We ran optB88-vdW//r2SCAN+rVV10 on the reaction HfCl4 → HfCl3* + Cl* (opening one of the surface's Si-O bonds) on a-SiO2 surface terminated by 4.1 Si-CH3 nm⁻² (1.45 nm² periodic slab model) (remark: r2SCAN+rVV10 missed its lab check on barriers; an unconfirmed saddle; may include the release of crowding strain; one patch of a glass that a learned potential made; the slab may have a lower form) and found that its ΔE‡ (from the adsorbed state) is 1.84 eV and its transition-state energy referenced to the reactants at infinite separation is 0.85 eV.
When the reaction AsH3(g) → AsH2* + H* (dissociative adsorption; AsH2 goes to the Si atom and H to the Sn atom) at the two atoms of one dimer (bare Si and bare Sn) on 2×1-reconstructed clean Si(001) (2.36 nm² simulation cell) is calculated with rev-vdW-DF2//r2SCAN+rVV10 (remark: r2SCAN+rVV10 missed its lab check on barriers; a lower path may exist), the transition-state energy relative to the adsorbed state is 0.92 eV, the apparent barrier referenced to separated reactants is -0.05 eV and the reverse activation energy is 1.38 eV.